Formula	Theory	Remark	Valence band offset (barrier for holes from GaN into Al₀.₅B₀.₅O₀.₃₃N₀.₇₈) [eV]
amorphous Al₀.₅B₀.₅O₀.₃₃N₀.₇₈/GaN	r²SCAN with hybrid band edges	a learned potential made the glass	-0.454